crystal	system	theory	remark	C_Q(¹⁷O) [MHz]
amorphous-phase InGaZnO₄	O atom (bonded to 3 In; 2.80 Å from the defect) at an O vacancy holding one H (charge +1; as H on metal; the missing O was bonded to 2 In and 1 Ga; nearest metals Ga at 1.9 Å, In at 2.1 Å, In at 2.7 Å, In at 3.5 Å and In at 3.6 Å)	LAK on r²SCAN geometries	such values missed their lab check; a learned potential made the glass	4.78